Calculations on the complex formed by a magnesium substitutional on hafnium and hydrogen in an interstitial position in polar orthorhombic HfO₂ in Pca2₁ (charge -1, C1 symmetry, local vibrational mode: the highest of 2, mainly a stretch of O-H) with DFT (r2SCAN) yield a share of the mode's kinetic energy (on the defect's H) of 0.94 and a share of the mode's kinetic energy (on an O 0.97 Å from the defect's H) of 0.06.

With DFT (LDA), we obtain for a 5-layer stack of H-MoTe2 in AbA BcB CaC BcB AbA stacking (sites lettered from the bottom, anions in capitals) (remark: not checked against measurements) a lattice constant (fixed at the lone layer's) of 3.465 Å, an electrostatic potential step (vacuum above minus below) of 0.0 mV and an out-of-plane 2D polarization (positive upward) of 0.000 pC/m.

Calculations on the complex formed by a silicon substitutional on yttrium and an oxygen monovacancy in C-type Y₂O₃ (charge 0, spin 1/2, on the Y site with 6 O at a mean 2.28 Å, about C1 symmetry, nucleus: Y with 5 O at 2.17 to 2.33 Å, 3.95 Å from the atom with the most spin) with DD-PBE0 on HSE06 geometries (remark: this charge is never the stable one) yield a net spin on the atom (in its Voronoi cell) of 0.075 electrons.

Calculations on a Ga atom (bonded to 4 O; 3.44 Å from the defect) at an O vacancy with one H 3.4 Å away (charge +1; as H on metal; the missing O was bonded to 2 Ga and 1 Zn; the metals nearest to the vacant site are Ga at 1.7 Å, Ga at 2.0 Å, Zn at 2.1 Å, Ga at 3.3 Å and Zn at 3.4 Å) in gallium zinc oxide (amorphous, 2 Ga per 1 Zn) with LAK on r2SCAN geometries (remark: such values missed their lab check; a learned potential made the glass) yield a quadrupole coupling C_Q of ⁷¹Ga of 15.2 MHz.

Calculations on a Zn atom (bonded to 5 O; 3.66 Å from the defect) at interstitial H (charge -1; as H on metal; nearest metals In at 1.8 Å, In at 2.1 Å, In at 2.8 Å, In at 3.1 Å and In at 3.2 Å) in indium zinc oxide (amorphous, 5 In per 1 Zn) with DFT (r2SCAN) (remark: not checked against measurements; a learned potential made the glass; usually not the lowest form at this charge; without the cell's charged background, about 0.2 eV higher per unit of positive charge; with the core hole its sign may differ) yield an initial-state Zn 1s binding-energy shift (relative to its element's mean in the defect-free film) of -0.07 eV and an initial-state Zn 1s binding-energy shift (relative to the same atom without the defect) of -0.03 eV.

With rev-vdW-DF2 with spin-orbit coupling, we obtain for a SnSSe (Se-Sn-S from the bottom) on SnS₂ bilayer in AbC BcA stacking (sites labeled bottom to top, uppercase for anions and lowercase for cations, strained to the same lattice parameter) (remark: not checked against measurements) a valence band maximum relative to the vacuum above (at Γ) of -6.246 eV, a share of the valence band maximum on layer 1 from the bottom of 0.00 %, a share of the valence band maximum on layer 2 from the bottom of 100 %, a conduction band minimum relative to the vacuum above (at M) of -5.939 eV, a share of the conduction band minimum on layer 1 from the bottom of 73 % and a share of the conduction band minimum on layer 2 from the bottom of 27 %.

Calculations on the reaction Ir(CH2CHCHCH2)(Cp)* → Ir(cyclo[CCHCHCHCH])(CH2CHCHCH2)* + H* on Ir(211) precovered with 7.7 O per nm² (supercell area of 1.82 nm²) with harmonic transition-state theory on r2SCAN+rVV10//rev-vdW-DF2 (remark: the same calculation in rev-vdW-DF2 missed its lab check on clean surfaces' barriers; may be too fast, as any rise to the separated fragments isn't counted) yield a log10 of the forward rate constant in s⁻¹ (200 °C) of 1.9, a log10 of the forward rate constant in s⁻¹ (300 °C) of 3.8, a log10 of the forward rate constant in s⁻¹ (400 °C) of 5.1 and a log10 of the reaction probability per collision from the gas (300 °C, if the layer doesn't block it) of 0.0.

Calculations on an O atom (neighbours Zn at 1.96 Å (which has 4 O), Zn at 2.01 Å (5 O), Zn at 2.06 Å (5 O), In at 2.11 Å (4 O); 2.49 Å from the defect) at interstitial H (charge -1; as H on metal; nearest metals Zn at 1.7 Å, In at 1.9 Å, Zn at 2.7 Å, Zn at 2.8 Å and Zn at 3.0 Å) in indium zinc oxide (amorphous, 1 In per 5 Zn) with LAK ΔSCF on r2SCAN geometries (remark: not checked against measurements; a learned potential made the glass; usually not the lowest form at this charge; includes a lasting rearrangement of the glass; without the cell's charged background, about 0.2 eV higher per unit of positive charge) yield a core-level O 1s binding-energy shift (relative to its element's mean in the defect-free film) of -0.47 eV.